Relaxed structures from a DFT study of SiH4 adsorbed on Ir(111) precovered with 2.5 Me-amd per nm²

They can include metastable forms and reference structures, such as a clean host or a free molecule. Learned potentials proposed many of the starting structures, and made any amorphous part.

A slab (C16H40Ir150N8Si), relaxed in rev-vdW-DF2 with the first 100 atoms held:
215
Lattice="13.643 0 0 -6.8215 11.8152 0 0 0 30" pbc="T T F"
Ir 1.364 0.788 6
Ir 4.093 0.788 6
Ir 6.821 0.788 6
Ir 9.55 0.788 6
Ir 12.279 0.788 6
Ir 0 3.151 6
Ir 2.729 3.151 6
Ir 5.457 3.151 6
Ir 8.186 3.151 6
Ir 10.914 3.151 6
Ir -1.364 5.514 6
Ir 1.364 5.514 6
Ir 4.093 5.514 6
Ir 6.822 5.514 6
Ir 9.55 5.514 6
Ir -2.729 7.877 6
Ir 0 7.877 6
Ir 2.729 7.877 6
Ir 5.457 7.877 6
Ir 8.186 7.877 6
Ir -4.093 10.24 6
Ir -1.364 10.24 6
Ir 1.364 10.24 6
Ir 4.093 10.24 6
Ir 6.822 10.24 6
Ir 0 0 8.228
Ir 2.729 0 8.228
Ir 5.457 0 8.228
Ir 8.186 0 8.228
Ir 10.914 0 8.228
Ir -1.364 2.363 8.228
Ir 1.364 2.363 8.228
Ir 4.093 2.363 8.228
Ir 6.822 2.363 8.228
Ir 9.55 2.363 8.228
Ir -2.729 4.726 8.228
Ir 0 4.726 8.228
Ir 2.729 4.726 8.228
Ir 5.457 4.726 8.228
Ir 8.186 4.726 8.228
Ir -4.093 7.089 8.228
Ir -1.364 7.089 8.228
Ir 1.364 7.089 8.228
Ir 4.093 7.089 8.228
Ir 6.821 7.089 8.228
Ir -5.457 9.452 8.228
Ir -2.729 9.452 8.228
Ir 0 9.452 8.228
Ir 2.729 9.452 8.228
Ir 5.457 9.452 8.228
Ir 0 1.575 10.456
Ir 2.729 1.575 10.456
Ir 5.457 1.575 10.456
Ir 8.186 1.575 10.456
Ir 10.914 1.575 10.456
Ir -1.364 3.938 10.456
Ir 1.364 3.938 10.456
Ir 4.093 3.938 10.456
Ir 6.822 3.938 10.456
Ir 9.55 3.938 10.456
Ir -2.729 6.301 10.456
Ir 0 6.301 10.456
Ir 2.729 6.301 10.456
Ir 5.457 6.301 10.456
Ir 8.186 6.301 10.456
Ir -4.093 8.665 10.456
Ir -1.364 8.665 10.456
Ir 1.364 8.665 10.456
Ir 4.093 8.665 10.456
Ir 6.821 8.665 10.456
Ir -5.457 11.027 10.456
Ir -2.729 11.027 10.456
Ir 0 11.027 10.456
Ir 2.729 11.027 10.456
Ir 5.457 11.027 10.456
Ir 1.364 0.788 12.684
Ir 4.093 0.788 12.684
Ir 6.821 0.788 12.684
Ir 9.55 0.788 12.684
Ir 12.279 0.788 12.684
Ir 0 3.151 12.684
Ir 2.729 3.151 12.684
Ir 5.457 3.151 12.684
Ir 8.186 3.151 12.684
Ir 10.914 3.151 12.684
Ir -1.364 5.514 12.684
Ir 1.364 5.514 12.684
Ir 4.093 5.514 12.684
Ir 6.822 5.514 12.684
Ir 9.55 5.514 12.684
Ir -2.729 7.877 12.684
Ir 0 7.877 12.684
Ir 2.729 7.877 12.684
Ir 5.457 7.877 12.684
Ir 8.186 7.877 12.684
Ir -4.093 10.24 12.684
Ir -1.364 10.24 12.684
Ir 1.364 10.24 12.684
Ir 4.093 10.24 12.684
Ir 6.822 10.24 12.684
Ir 2.736 0.008 14.92
Ir 10.913 0.022 14.9
Ir 4.075 2.346 14.908
Ir 1.365 2.363 14.905
Ir 6.82 2.361 14.874
Ir 9.553 2.364 14.903
Ir 12.264 2.357 14.907
Ir 0.013 4.72 14.91
Ir 2.712 4.714 14.911
Ir 5.458 4.743 14.909
Ir 8.199 4.72 14.915
Ir 10.901 4.721 14.91
Ir -4.086 7.108 14.911
Ir -1.368 7.099 14.897
Ir 1.363 7.114 14.91
Ir 4.114 7.079 14.905
Ir 6.826 7.087 14.909
Ir 2.718 9.446 14.899
Ir 5.474 9.444 14.904
Ir 8.182 9.437 14.934
Ir -2.73 9.452 14.909
Ir -0.004 9.453 14.932
Ir -6.812 11.811 14.88
Ir -1.349 11.795 14.923
Ir 1.354 11.806 14.905
Ir -0.024 1.549 17.047
Ir 8.156 1.582 17.048
Ir -1.347 3.954 17.05
Ir 2.726 6.295 17.044
Ir 4.079 8.685 17.035
Ir 2.766 11.047 17.043
Ir 5.456 11.037 17.047
Ir 5.46 1.585 17.059
Ir 4.116 3.937 17.05
Ir 6.813 3.912 17.061
Ir -2.722 6.268 17.067
Ir 0.009 6.279 17.052
Ir 8.188 6.264 17.051
Ir -2.732 11.04 17.066
Ir -5.469 11.051 17.062
Ir 2.722 1.581 17.201
Ir 10.921 1.587 17.198
Ir 1.368 3.934 17.187
Ir 9.551 3.93 17.189
Ir 5.441 6.298 17.189
Ir -1.325 8.622 17.237
Ir 1.401 8.689 17.184
Ir 6.769 8.663 17.195
Ir 0.032 11.049 17.196
Ir -4.157 8.645 17.267
H -0.803 8.487 18.766
H -4.663 8.574 18.799
Si -2.713 8.591 19.127
N 1.351 3.745 19.241
N 9.62 3.77 19.245
N 5.508 6.42 19.246
N 1.477 8.937 19.245
N 2.544 1.732 19.256
N 10.817 1.758 19.252
N 6.577 8.504 19.267
N 0.297 10.963 19.253
H 3.824 0.098 19.441
H 12.249 0.257 19.43
H 5.914 0.845 19.444
H 4.175 4.813 19.389
H 0.488 5.642 19.417
H 8.84 5.702 19.414
H 2.33 7.039 19.427
H 7.193 10.491 19.44
C 1.828 2.672 19.883
C 10.136 2.718 19.889
C 6.1 7.424 19.9
C 1.026 10.03 19.876
C 6.654 0.291 20.037
C 11.47 0.723 20.049
C 0.583 4.72 20.011
C 8.95 4.8 20.035
C 4.898 5.345 20.028
H -2.723 7.389 20.036
C 2.25 7.966 20.014
C 3.104 0.65 20.058
C 7.021 9.625 20.095
H -2.678 9.74 20.099
H -0.448 4.364 20.207
H 3.284 8.319 20.194
H 7.477 1 20.256
H 7.933 4.481 20.333
H 3.942 11.737 20.341
H 5.645 4.598 20.359
H -4.49 11.738 20.37
H 7.975 9.415 20.616
H 6.262 9.903 20.848
H 9.53 5.076 20.931
H 4.353 5.732 20.906
H 3.632 1.026 20.951
H 11.954 1.135 20.95
H 1.075 4.974 20.966
H 1.768 7.724 20.978
H -0.646 11.79 20.979
C 1.375 10.215 21.339
C 1.523 2.511 21.358
C 9.925 2.606 21.386
C 6.241 7.337 21.406
H 0.518 2.887 21.585
H 2.374 9.815 21.552
H 1.371 11.272 21.62
H 1.562 1.46 21.66
H 9.97 1.563 21.716
H 8.944 3.006 21.668
H 6.324 6.295 21.732
H 7.135 7.869 21.748
H 10.688 3.172 21.947
H 5.372 7.781 21.922
H 2.238 3.07 21.984
H 0.658 9.689 21.992

A slab (C16H40Ir150N8Si), relaxed in rev-vdW-DF2 with the first 100 atoms held:
215
Lattice="13.643 0 0 -6.8215 11.8152 0 0 0 30" pbc="T T F"
Ir 1.364 0.788 6
Ir 4.093 0.788 6
Ir 6.821 0.788 6
Ir 9.55 0.788 6
Ir 12.279 0.788 6
Ir 0 3.151 6
Ir 2.729 3.151 6
Ir 5.457 3.151 6
Ir 8.186 3.151 6
Ir 10.914 3.151 6
Ir -1.364 5.514 6
Ir 1.364 5.514 6
Ir 4.093 5.514 6
Ir 6.822 5.514 6
Ir 9.55 5.514 6
Ir -2.729 7.877 6
Ir 0 7.877 6
Ir 2.729 7.877 6
Ir 5.457 7.877 6
Ir 8.186 7.877 6
Ir -4.093 10.24 6
Ir -1.364 10.24 6
Ir 1.364 10.24 6
Ir 4.093 10.24 6
Ir 6.822 10.24 6
Ir 0 0 8.228
Ir 2.729 0 8.228
Ir 5.457 0 8.228
Ir 8.186 0 8.228
Ir 10.914 0 8.228
Ir -1.364 2.363 8.228
Ir 1.364 2.363 8.228
Ir 4.093 2.363 8.228
Ir 6.822 2.363 8.228
Ir 9.55 2.363 8.228
Ir -2.729 4.726 8.228
Ir 0 4.726 8.228
Ir 2.729 4.726 8.228
Ir 5.457 4.726 8.228
Ir 8.186 4.726 8.228
Ir -4.093 7.089 8.228
Ir -1.364 7.089 8.228
Ir 1.364 7.089 8.228
Ir 4.093 7.089 8.228
Ir 6.821 7.089 8.228
Ir -5.457 9.452 8.228
Ir -2.729 9.452 8.228
Ir 0 9.452 8.228
Ir 2.729 9.452 8.228
Ir 5.457 9.452 8.228
Ir 0 1.575 10.456
Ir 2.729 1.575 10.456
Ir 5.457 1.575 10.456
Ir 8.186 1.575 10.456
Ir 10.914 1.575 10.456
Ir -1.364 3.938 10.456
Ir 1.364 3.938 10.456
Ir 4.093 3.938 10.456
Ir 6.822 3.938 10.456
Ir 9.55 3.938 10.456
Ir -2.729 6.301 10.456
Ir 0 6.301 10.456
Ir 2.729 6.301 10.456
Ir 5.457 6.301 10.456
Ir 8.186 6.301 10.456
Ir -4.093 8.665 10.456
Ir -1.364 8.665 10.456
Ir 1.364 8.665 10.456
Ir 4.093 8.665 10.456
Ir 6.821 8.665 10.456
Ir -5.457 11.027 10.456
Ir -2.729 11.027 10.456
Ir 0 11.027 10.456
Ir 2.729 11.027 10.456
Ir 5.457 11.027 10.456
Ir 1.364 0.788 12.684
Ir 4.093 0.788 12.684
Ir 6.821 0.788 12.684
Ir 9.55 0.788 12.684
Ir 12.279 0.788 12.684
Ir 0 3.151 12.684
Ir 2.729 3.151 12.684
Ir 5.457 3.151 12.684
Ir 8.186 3.151 12.684
Ir 10.914 3.151 12.684
Ir -1.364 5.514 12.684
Ir 1.364 5.514 12.684
Ir 4.093 5.514 12.684
Ir 6.822 5.514 12.684
Ir 9.55 5.514 12.684
Ir -2.729 7.877 12.684
Ir 0 7.877 12.684
Ir 2.729 7.877 12.684
Ir 5.457 7.877 12.684
Ir 8.186 7.877 12.684
Ir -4.093 10.24 12.684
Ir -1.364 10.24 12.684
Ir 1.364 10.24 12.684
Ir 4.093 10.24 12.684
Ir 6.822 10.24 12.684
Ir 5.455 0.019 14.909
Ir 8.188 0.001 14.883
Ir 10.916 -0.001 14.882
Ir -1.363 2.362 14.881
Ir 1.367 2.361 14.886
Ir 4.094 2.36 14.911
Ir 6.809 2.354 14.915
Ir 9.549 2.388 14.919
Ir 0.004 4.75 14.916
Ir 2.741 4.715 14.92
Ir 5.445 4.715 14.912
Ir 8.185 4.729 14.909
Ir 10.898 4.722 14.917
Ir -1.35 7.082 14.915
Ir 1.362 7.086 14.908
Ir 4.093 7.09 14.88
Ir 6.842 7.078 14.914
Ir 9.534 7.098 14.949
Ir -5.453 9.448 14.925
Ir -2.741 9.441 14.909
Ir 0.016 9.444 14.908
Ir 2.715 9.439 14.92
Ir 5.46 9.451 14.886
Ir -6.806 11.801 14.918
Ir -4.105 11.803 14.912
Ir 6.823 3.932 17.043
Ir -1.368 8.694 17.049
Ir -0.011 1.591 17.065
Ir 2.695 1.57 17.06
Ir 8.198 1.56 17.067
Ir 10.926 1.556 17.066
Ir -1.351 3.916 17.059
Ir 1.355 3.917 17.07
Ir -2.708 6.306 17.051
Ir 2.759 6.3 17.05
Ir 5.438 6.315 17.059
Ir 4.107 8.659 17.077
Ir 6.771 8.662 17.064
Ir -2.701 11.048 17.052
Ir 0.011 11.034 17.054
Ir 2.742 11.047 17.066
Ir 5.437 11.019 17.073
Ir 5.467 1.583 17.203
Ir 4.094 3.937 17.195
Ir 9.559 3.937 17.192
Ir -0.004 6.304 17.194
Ir 8.181 6.289 17.192
Ir -4.074 8.696 17.191
Ir 1.357 8.667 17.196
Ir -5.455 11.025 17.196
N 4.177 3.771 19.25
N 9.422 4.084 19.249
N 8.11 6.021 19.235
N 0.085 6.461 19.247
N 1.268 8.482 19.247
N -3.996 8.941 19.24
N 5.364 1.752 19.254
N -5.29 10.889 19.253
H 6.8 0.25 19.446
H -1.379 4.986 19.435
H 3.46 5.725 19.447
H 0.003 0.469 19.529
H 10.934 2.664 19.5
H -3.096 7.069 19.461
H 7.231 7.901 19.465
H 1.939 10.451 19.453
C 4.675 2.706 19.89
C 8.615 4.953 19.866
C 0.771 7.416 19.886
C -4.483 10.019 19.87
C 0.924 0.147 20.037
C 10.056 3.036 20.047
C 3.502 4.798 20.039
C -0.575 5.428 20.042
C 7.275 6.941 20
C -3.138 8.031 19.993
C 1.916 9.521 20.04
C 6.005 0.707 20.052
H 1.588 1.031 20.099
H 6.234 6.569 20.084
H -2.099 8.413 20.059
H 9.381 2.172 20.197
H 2.459 4.506 20.27
H 0.116 4.606 20.308
H 2.966 9.256 20.258
H 5.552 9.677 20.25
H -1.527 11.717 20.318
H 6.467 1.112 20.968
H 10.396 3.414 21.026
H 4.037 5.019 20.978
H -1.028 5.839 20.96
H 7.682 7.128 21.009
H -3.527 7.845 21.009
H 1.382 9.721 20.983
H -6.166 11.629 21.053
C 8.225 4.705 21.309
C -4.059 10.276 21.302
C 4.425 2.569 21.379
C 1.015 7.279 21.376
H -3.012 9.98 21.442
H 7.192 5.03 21.485
H 3.434 2.963 21.638
H 8.287 3.638 21.551
H 1.998 7.685 21.643
H -4.143 11.339 21.551
H 4.46 1.52 21.689
H 0.993 6.228 21.681
Si 5.311 9.447 21.702
H 4.654 8.122 21.917
H 5.17 3.123 21.975
H 8.872 5.251 22.017
H 0.258 7.82 21.969
H -4.669 9.709 22.024
H 4.436 10.516 22.267
H 6.602 9.448 22.456

A slab (C16H40Ir150N8Si), relaxed in rev-vdW-DF2 with the first 100 atoms held:
215
Lattice="13.643 0 0 -6.8215 11.8152 0 0 0 32.5" pbc="T T F"
Ir 1.364 0.788 6
Ir 4.093 0.788 6
Ir 6.821 0.788 6
Ir 9.55 0.788 6
Ir 12.279 0.788 6
Ir 0 3.151 6
Ir 2.729 3.151 6
Ir 5.457 3.151 6
Ir 8.186 3.151 6
Ir 10.914 3.151 6
Ir -1.364 5.514 6
Ir 1.364 5.514 6
Ir 4.093 5.514 6
Ir 6.822 5.514 6
Ir 9.55 5.514 6
Ir -2.729 7.877 6
Ir 0 7.877 6
Ir 2.729 7.877 6
Ir 5.457 7.877 6
Ir 8.186 7.877 6
Ir -4.093 10.24 6
Ir -1.364 10.24 6
Ir 1.364 10.24 6
Ir 4.093 10.24 6
Ir 6.822 10.24 6
Ir 0 0 8.228
Ir 2.729 0 8.228
Ir 5.457 0 8.228
Ir 8.186 0 8.228
Ir 10.914 0 8.228
Ir -1.364 2.363 8.228
Ir 1.364 2.363 8.228
Ir 4.093 2.363 8.228
Ir 6.822 2.363 8.228
Ir 9.55 2.363 8.228
Ir -2.729 4.726 8.228
Ir 0 4.726 8.228
Ir 2.729 4.726 8.228
Ir 5.457 4.726 8.228
Ir 8.186 4.726 8.228
Ir -4.093 7.089 8.228
Ir -1.364 7.089 8.228
Ir 1.364 7.089 8.228
Ir 4.093 7.089 8.228
Ir 6.821 7.089 8.228
Ir -5.457 9.452 8.228
Ir -2.729 9.452 8.228
Ir 0 9.452 8.228
Ir 2.729 9.452 8.228
Ir 5.457 9.452 8.228
Ir 0 1.575 10.456
Ir 2.729 1.575 10.456
Ir 5.457 1.575 10.456
Ir 8.186 1.575 10.456
Ir 10.914 1.575 10.456
Ir -1.364 3.938 10.456
Ir 1.364 3.938 10.456
Ir 4.093 3.938 10.456
Ir 6.822 3.938 10.456
Ir 9.55 3.938 10.456
Ir -2.729 6.301 10.456
Ir 0 6.301 10.456
Ir 2.729 6.301 10.456
Ir 5.457 6.301 10.456
Ir 8.186 6.301 10.456
Ir -4.093 8.665 10.456
Ir -1.364 8.665 10.456
Ir 1.364 8.665 10.456
Ir 4.093 8.665 10.456
Ir 6.821 8.665 10.456
Ir -5.457 11.027 10.456
Ir -2.729 11.027 10.456
Ir 0 11.027 10.456
Ir 2.729 11.027 10.456
Ir 5.457 11.027 10.456
Ir 1.364 0.788 12.684
Ir 4.093 0.788 12.684
Ir 6.821 0.788 12.684
Ir 9.55 0.788 12.684
Ir 12.279 0.788 12.684
Ir 0 3.151 12.684
Ir 2.729 3.151 12.684
Ir 5.457 3.151 12.684
Ir 8.186 3.151 12.684
Ir 10.914 3.151 12.684
Ir -1.364 5.514 12.684
Ir 1.364 5.514 12.684
Ir 4.093 5.514 12.684
Ir 6.822 5.514 12.684
Ir 9.55 5.514 12.684
Ir -2.729 7.877 12.684
Ir 0 7.877 12.684
Ir 2.729 7.877 12.684
Ir 5.457 7.877 12.684
Ir 8.186 7.877 12.684
Ir -4.093 10.24 12.684
Ir -1.364 10.24 12.684
Ir 1.364 10.24 12.684
Ir 4.093 10.24 12.684
Ir 6.822 10.24 12.684
Ir 5.455 0.017 14.909
Ir 8.188 0.001 14.884
Ir 10.916 0.001 14.882
Ir -1.363 2.362 14.882
Ir 1.367 2.361 14.886
Ir 4.093 2.359 14.911
Ir 6.808 2.353 14.916
Ir 9.548 2.388 14.92
Ir 2.741 4.715 14.92
Ir 5.445 4.714 14.912
Ir 8.185 4.729 14.91
Ir 10.898 4.722 14.917
Ir 0.004 4.75 14.917
Ir -1.35 7.082 14.916
Ir 1.363 7.087 14.908
Ir 4.092 7.09 14.879
Ir 6.842 7.078 14.913
Ir 9.533 7.098 14.95
Ir -5.453 9.448 14.924
Ir -2.74 9.44 14.91
Ir 0.018 9.443 14.91
Ir 2.715 9.44 14.918
Ir 5.46 9.451 14.885
Ir -6.807 11.802 14.917
Ir -4.105 11.802 14.913
Ir 6.822 3.931 17.043
Ir 2.759 6.298 17.049
Ir -0.011 1.591 17.065
Ir 2.692 1.567 17.062
Ir 8.196 1.559 17.068
Ir 10.925 1.557 17.066
Ir -1.352 3.915 17.061
Ir 1.354 3.917 17.07
Ir -2.708 6.306 17.052
Ir 5.436 6.313 17.058
Ir -1.366 8.693 17.052
Ir 4.109 8.659 17.074
Ir 6.77 8.661 17.062
Ir -2.703 11.047 17.053
Ir 0.013 11.032 17.057
Ir 2.74 11.047 17.066
Ir 5.434 11.019 17.069
Ir 5.467 1.581 17.202
Ir 4.093 3.935 17.195
Ir 9.557 3.939 17.193
Ir -0.003 6.305 17.195
Ir 8.178 6.291 17.193
Ir -4.072 8.695 17.191
Ir 1.36 8.666 17.2
Ir -5.458 11.023 17.194
N 4.173 3.761 19.25
N 9.411 4.094 19.249
N 8.093 6.028 19.237
N 0.088 6.47 19.249
N -4.005 8.934 19.239
N -5.34 10.855 19.249
N 5.346 1.734 19.254
N 1.321 8.462 19.251
H -1.403 5.022 19.437
H 6.759 0.209 19.456
H -0.1 0.381 19.494
H 10.933 2.687 19.514
H 3.477 5.72 19.453
H -3.079 7.075 19.452
H 7.206 7.907 19.472
H 2.093 10.395 19.456
C 4.653 2.687 19.888
C 8.594 4.956 19.865
C 0.802 7.406 19.888
C -4.539 9.986 19.873
C 0.791 0.051 20.047
C 5.956 0.67 20.049
C 10.042 3.045 20.049
C 3.501 4.789 20.039
C -0.595 5.452 20.046
C 7.253 6.945 20.003
C -3.149 8.028 19.999
C 2.025 9.468 20.045
H 6.213 6.572 20.083
H -2.118 8.425 20.096
H 1.424 0.945 20.211
H 9.372 2.173 20.178
H 2.452 4.509 20.257
H 0.081 4.619 20.319
H 3.062 9.155 20.271
H -1.593 11.686 20.288
H 6.402 1.056 20.982
H 10.359 3.418 21.037
H 4.029 4.996 20.986
H -1.044 5.875 20.96
H 7.658 7.129 21.012
H -3.559 7.816 21.001
H 1.494 9.697 20.984
H -6.366 11.462 21.017
C 8.186 4.687 21.299
C -4.193 10.215 21.331
C 4.374 2.533 21.369
C 1.055 7.257 21.374
H 8.211 3.612 21.51
H 7.164 5.041 21.477
H -3.156 9.916 21.529
H 3.392 2.951 21.621
H 2.064 7.607 21.625
H -4.295 11.272 21.597
H 4.373 1.477 21.66
H 0.975 6.211 21.686
H 5.127 3.051 21.988
H 8.847 5.191 22.025
H 0.341 7.846 21.974
H -4.843 9.63 22.002
H 7.882 7.648 23.505
H 6.769 9.695 24.197
Si 7.532 8.507 24.672
H -4.86 8.955 25.344
H 6.701 7.727 25.63

A slab (C16H40Ir150N8Si), relaxed in rev-vdW-DF2 with the first 100 atoms held:
215
Lattice="13.643 0 0 -6.8215 11.8152 0 0 0 32.5" pbc="T T F"
Ir 1.364 0.788 6
Ir 4.093 0.788 6
Ir 6.821 0.788 6
Ir 9.55 0.788 6
Ir 12.279 0.788 6
Ir 0 3.151 6
Ir 2.729 3.151 6
Ir 5.457 3.151 6
Ir 8.186 3.151 6
Ir 10.914 3.151 6
Ir -1.364 5.514 6
Ir 1.364 5.514 6
Ir 4.093 5.514 6
Ir 6.822 5.514 6
Ir 9.55 5.514 6
Ir -2.729 7.877 6
Ir 0 7.877 6
Ir 2.729 7.877 6
Ir 5.457 7.877 6
Ir 8.186 7.877 6
Ir -4.093 10.24 6
Ir -1.364 10.24 6
Ir 1.364 10.24 6
Ir 4.093 10.24 6
Ir 6.822 10.24 6
Ir 0 0 8.228
Ir 2.729 0 8.228
Ir 5.457 0 8.228
Ir 8.186 0 8.228
Ir 10.914 0 8.228
Ir -1.364 2.363 8.228
Ir 1.364 2.363 8.228
Ir 4.093 2.363 8.228
Ir 6.822 2.363 8.228
Ir 9.55 2.363 8.228
Ir -2.729 4.726 8.228
Ir 0 4.726 8.228
Ir 2.729 4.726 8.228
Ir 5.457 4.726 8.228
Ir 8.186 4.726 8.228
Ir -4.093 7.089 8.228
Ir -1.364 7.089 8.228
Ir 1.364 7.089 8.228
Ir 4.093 7.089 8.228
Ir 6.821 7.089 8.228
Ir -5.457 9.452 8.228
Ir -2.729 9.452 8.228
Ir 0 9.452 8.228
Ir 2.729 9.452 8.228
Ir 5.457 9.452 8.228
Ir 0 1.575 10.456
Ir 2.729 1.575 10.456
Ir 5.457 1.575 10.456
Ir 8.186 1.575 10.456
Ir 10.914 1.575 10.456
Ir -1.364 3.938 10.456
Ir 1.364 3.938 10.456
Ir 4.093 3.938 10.456
Ir 6.822 3.938 10.456
Ir 9.55 3.938 10.456
Ir -2.729 6.301 10.456
Ir 0 6.301 10.456
Ir 2.729 6.301 10.456
Ir 5.457 6.301 10.456
Ir 8.186 6.301 10.456
Ir -4.093 8.665 10.456
Ir -1.364 8.665 10.456
Ir 1.364 8.665 10.456
Ir 4.093 8.665 10.456
Ir 6.821 8.665 10.456
Ir -5.457 11.027 10.456
Ir -2.729 11.027 10.456
Ir 0 11.027 10.456
Ir 2.729 11.027 10.456
Ir 5.457 11.027 10.456
Ir 1.364 0.788 12.684
Ir 4.093 0.788 12.684
Ir 6.821 0.788 12.684
Ir 9.55 0.788 12.684
Ir 12.279 0.788 12.684
Ir 0 3.151 12.684
Ir 2.729 3.151 12.684
Ir 5.457 3.151 12.684
Ir 8.186 3.151 12.684
Ir 10.914 3.151 12.684
Ir -1.364 5.514 12.684
Ir 1.364 5.514 12.684
Ir 4.093 5.514 12.684
Ir 6.822 5.514 12.684
Ir 9.55 5.514 12.684
Ir -2.729 7.877 12.684
Ir 0 7.877 12.684
Ir 2.729 7.877 12.684
Ir 5.457 7.877 12.684
Ir 8.186 7.877 12.684
Ir -4.093 10.24 12.684
Ir -1.364 10.24 12.684
Ir 1.364 10.24 12.684
Ir 4.093 10.24 12.684
Ir 6.822 10.24 12.684
Ir 5.455 0.017 14.909
Ir 8.188 0.001 14.884
Ir 10.916 0.001 14.881
Ir -1.363 2.362 14.881
Ir 1.367 2.361 14.886
Ir 4.093 2.359 14.912
Ir 6.808 2.353 14.916
Ir 9.548 2.388 14.92
Ir 2.741 4.714 14.921
Ir 5.445 4.714 14.912
Ir 8.185 4.729 14.91
Ir 10.899 4.722 14.917
Ir 0.004 4.75 14.917
Ir -1.35 7.081 14.916
Ir 1.362 7.087 14.908
Ir 4.092 7.089 14.879
Ir 6.842 7.078 14.913
Ir 9.534 7.098 14.95
Ir -5.453 9.447 14.925
Ir -2.74 9.441 14.91
Ir 0.017 9.443 14.91
Ir 2.715 9.44 14.918
Ir 5.46 9.451 14.885
Ir -6.806 11.802 14.917
Ir -4.105 11.802 14.914
Ir 6.822 3.93 17.043
Ir 2.76 6.298 17.05
Ir -0.01 1.591 17.066
Ir 2.692 1.567 17.064
Ir 8.197 1.559 17.068
Ir 10.926 1.557 17.065
Ir -1.35 3.915 17.06
Ir 1.355 3.916 17.071
Ir -2.707 6.304 17.052
Ir 5.437 6.312 17.058
Ir -1.367 8.693 17.051
Ir 4.109 8.658 17.074
Ir 6.769 8.66 17.062
Ir -2.703 11.046 17.054
Ir 0.012 11.033 17.056
Ir 2.741 11.047 17.066
Ir 5.433 11.019 17.068
Ir 5.466 1.581 17.202
Ir 4.093 3.935 17.198
Ir 9.558 3.939 17.193
Ir -0.002 6.306 17.195
Ir 8.178 6.291 17.193
Ir -4.072 8.694 17.19
Ir 1.36 8.667 17.198
Ir -5.458 11.021 17.194
N 9.419 4.094 19.249
N 8.095 6.025 19.238
N 0.094 6.471 19.249
N 1.315 8.472 19.249
N -4.011 8.926 19.239
N -5.359 10.837 19.25
N 5.35 1.734 19.255
N 4.183 3.764 19.254
H -1.379 5.006 19.443
H -3.063 7.076 19.443
H 2.072 10.411 19.443
H 6.754 0.201 19.45
H -0.122 0.363 19.476
H 10.946 2.692 19.508
H 3.511 5.733 19.465
H 7.188 7.896 19.474
C 4.664 2.69 19.891
C 8.601 4.955 19.865
C 0.798 7.415 19.887
C -4.562 9.966 19.877
C 5.959 0.67 20.049
C 10.058 3.05 20.048
C 3.524 4.798 20.046
C -0.574 5.447 20.049
C 7.245 6.934 20.003
C -3.151 8.023 19.998
C 1.993 9.495 20.045
C 0.74 0.007 20.055
H 6.209 6.549 20.082
H -2.127 8.433 20.108
H 9.391 2.177 20.186
H 1.368 0.889 20.284
H 2.471 4.53 20.263
H 0.112 4.622 20.321
H 3.025 9.192 20.305
H -1.593 11.691 20.298
H 6.416 1.056 20.976
H 10.381 3.428 21.032
H 4.053 4.994 20.994
H -1.025 5.865 20.965
H 7.646 7.119 21.015
H -3.566 7.795 20.994
H 1.433 9.738 20.964
H -6.462 11.38 20.991
C 8.198 4.691 21.301
C -4.242 10.18 21.342
C 4.403 2.543 21.377
C 1.04 7.272 21.375
H 8.264 3.623 21.533
H 7.162 5.009 21.469
H 3.432 2.976 21.643
H 2.014 7.692 21.645
H -3.203 9.897 21.551
H -4.366 11.231 21.621
H 4.389 1.488 21.67
H 1.035 6.219 21.675
H 5.174 3.049 21.983
H 8.833 5.235 22.022
H 0.274 7.796 21.972
H -4.891 9.575 21.999
H 4.692 7.933 22.351
H 5.854 6.148 23.525
H 3.425 6.199 23.502
Si 4.657 7.037 23.542
H 4.66 7.847 24.792
